the reaction Ni(iPr-amd)2* → Ni(iPr-amd)* + iPr-amd* on Al/Ni-terminated NiAl(110) precovered with 7.3 CH3 per nm², 1.64 nm² cell, iPr-amd: N,N'-diisopropylacetamidinate; harmonic transition-state theory on r2SCAN+rVV10//rev-vdW-DF2 (remark: the same calculation in rev-vdW-DF2 missed its lab check on clean surfaces' barriers; the barrier may be too high, as the path starts above the reactants' lowest state; only an estimate, as no saddle converged; may be too fast, as any rise to the separated fragments isn't counted); log10(k$_1$/s⁻¹), forward step, T = 200 °C: -14.2; log10(k$_1$/s⁻¹), forward step, T = 300 °C: -9.7; log10(k$_1$/s⁻¹), forward step, T = 400 °C: -6.5; log10(reaction probability per collision from the gas) at 300 °C, site blocking by the layer ignored: -18.6